## La2IrAgZn (space group P21/m)
r²SCAN results
field gradient Vzz (Ir): -34.4 ×10²¹ V/m²
field gradient's asymmetry (Ir): 0.55
quadrupole coupling size (Ir): 678 MHz
highest NQR line (Ir): 356 MHz

## FeCo<sub>7</sub> (space group Cmmm)
r²SCAN + spin-orbit coupling results
orbital moments (spins along a, Fe): 0.058 μB
orbital moments (spins along b, Fe): 0.057 μB

## K<sub>2</sub>B<sub>12</sub>H<sub>12</sub> (space group Fm-3), at 300 kelvin
r²SCAN results
four phonon percent of heat carrying phonons scattering: 28
tunnelling percent of conductivity: 18

## Sc<sub>5</sub>Sn<sub>3</sub>Se (space group P6<sub>3</sub>/mcm)
r²SCAN results
universal anisotropy index: 0.12

## Ba<sub>5</sub>Au<sub>2</sub>In (space group I4/mcm), 197Au Mössbauer spectrum
r²SCAN results
quadrupole splitting (Au): 1.86 mm/s
field gradient Vzz (Au): 16.4 ×10²¹ V/m²
field gradient's asymmetry (Au): 0.67

## melt-quenched amorphous Fe<sub>72</sub>Ta<sub>8</sub>B<sub>20</sub> (at.%)
r²SCAN results
remark: a learned potential made the glass; the density missed its lab check
mean coordination by solid-angle shells: 12.210
mean bond length by solid-angle shells: 2.504 Å

## MnCr2SbO8 (space group Cmmm)
HSE06 results
theoretical band gap: 0.44 eV

## alpha-quartz GeO2 (space group P3121), vacancy of O next to a vacancy of O
HSE06 results
net spin moment (charge 0): 0 μB
net spin moment (charge -1): 1 μB

## Cu<sub>2</sub>ZnSnSe<sub>3</sub>S (space group Cm)
r²SCAN results
rms displacement at 298 K (S, a): 0.096 Å
rms displacement at 298 K (S, b): 0.104 Å
rms displacement at 298 K (S, c): 0.098 Å

## Ti<sub>2</sub>TaPt (space group Ama2)
r²SCAN results
field gradient Vzz (Pt): -3.69 ×10²¹ V/m²
field gradient's asymmetry (Pt): 0.80

## CuScOTe (space group P4/nmm)
r²SCAN results
electron polaron mass: 2.5 m_e

## YScIrO<sub>6</sub> (space group P-31c)
r²SCAN results
sizes of spin moments (with spin-orbit coupling, Ir): 1.06 μB
sizes of spin moments (with spin-orbit coupling, O): 0.16 μB

## PtCuAl (space group Fdd2)
r²SCAN results
field gradient Vzz (Pt): -9.82 ×10²¹ V/m²
field gradient's asymmetry (Pt): 0.72

## CaLa2Ni8Pt (space group R-3m)
r²SCAN results
field gradient Vzz (Pt): -39.6 ×10²¹ V/m²
field gradient's asymmetry (Pt): 0.00

## Ba<sub>2</sub>MgSbAs (space group Cmc2<sub>1</sub>)
HSE06 + spin-orbit coupling results
undoped Seebeck coefficient (c, 600 K): -182 μV/K

## BaMg<sub>5</sub>Sb<sub>4</sub> (space group P-3m1)
HSE06 + spin-orbit coupling results
undoped Seebeck coefficient (300 K): -87 μV/K

## Ca<sub>3</sub>Co<sub>4</sub>Ga<sub>4</sub> (space group I-43m)
r²SCAN results
remark: With all its spins parallel, the crystal lies 57 meV per spin above this order in r2SCAN, which is far more than in the model. So its spins don't follow the model, and none of these values can be relied on
Curie Weiss temperature: 105 K

## Na2FeO3 (space group C2/m)
r²SCAN+U results
theoretical band gap: 1.07 eV

## CuAu<sub>3</sub>Te<sub>2</sub> (space group R-3m)
r²SCAN+rVV10 results
field gradient Vzz (Au): -42.6 ×10²¹ V/m²
field gradient's asymmetry (Au): 0.25

## MgPt<sub>2</sub>B (space group P6<sub>2</sub>22)
r²SCAN results
field gradient Vzz (Pt): 18.0 ×10²¹ V/m²
field gradient's asymmetry (Pt): 0.79

## layered perovskite Sr<sub>2</sub>IrO<sub>4</sub>
r²SCAN results
sizes of spin moments (with spin-orbit coupling, Ir): 0.20 μB
net spin moment (with spin-orbit coupling): 0.43 μB per formula unit

## ordered Hf<sub>0.5</sub>Zr<sub>0.5</sub>O<sub>2</sub> (space group Cmmm), C atom occupying a Zr lattice site (C<sub>Zr</sub>)
r²SCAN with HSE06 band edges results
transition level above valence band (+4/+1): 0.83 eV

## EuYb<sub>2</sub>SbBr<sub>3</sub> (space group P4/mmm)
r²SCAN+U results
Curie Weiss temperature: -16 K

## C9H14Cl3HgN (space group Ama2)
r²SCAN+rVV10 results
field gradient Vzz (Hg): -24.9 ×10²¹ V/m²
field gradient's asymmetry (Hg): 0.66

## Ba<sub>2</sub>SrB<sub>6</sub>O<sub>12</sub> (space group R-3c), at 300 kelvin
r²SCAN results
lattice thermal conductivity: 2.1 W/(m K)
isotopically pure lattice thermal conductivity: 2.2 W/(m K)
lattice thermal conductivity in 100 nm grains: 1.6 W/(m K)
lattice thermal diffusivity: 1.1 mm²/s
heat capacity weighted anharmonic linewidth percent of frequency: 2.8

## GdYCr<sub>2</sub>O<sub>8</sub> (space group I-4m2)
r²SCAN+U shifted to the HSE06 gap results
theoretical onset above band gap: 0.59 eV
onset of direct absorption at 10 per μm: 2.49 eV
direct absorption at 589 nm: 0.00 per μm
efficiency of an ideal solar cell 0.5 μm thick by direct absorption: 9.1 %

## Ra2ZnIrO6 (radium zinc iridium oxide) (space group Fm-3m)
r²SCAN + spin-orbit coupling results
magnetic anisotropy constant: 1.76 MJ/m³
magnetic anisotropy energy: 1.5 meV per magnetic atom

## BaCa<sub>2</sub>MgPd (space group P4/mmm)
r²SCAN results
quadrupole coupling size (Ca): 4.66 MHz
highest NQR line (Ca): 0.998 MHz
field gradient Vzz (Mg): -3.06 ×10²¹ V/m²
field gradient's asymmetry (Mg): 0.00
quadrupole coupling size (Mg): 14.7 MHz
highest NQR line (Mg): 4.42 MHz

## Ba8SrIn2 (space group Imm2)
r²SCAN results
field gradient Vzz (Sr): -1.85 ×10²¹ V/m²
field gradient's asymmetry (Sr): 0.74
quadrupole coupling size (Sr): 13.6 MHz
highest NQR line (Sr): 2.17 MHz
field gradient Vzz (In): 4.60 ×10²¹ V/m²
field gradient's asymmetry (In): 0.16

## La<sub>4</sub>Pd<sub>5</sub>Pt<sub>2</sub> (space group P2/m)
r²SCAN results
field gradient Vzz (Pt): 32.5 ×10²¹ V/m²
field gradient's asymmetry (Pt): 0.37

## Ca2Al2Hf2O9 (space group Pbcn), Hf on Al's site
r²SCAN with HSE06 band edges results
zero phonon line (hole capture at charge 0): 5.71 eV

## Rb6Co3Cl14 (space group P1)
r²SCAN+U+rVV10 results
energy above hull: 57 meV/atom
density: 2.86 g/cm³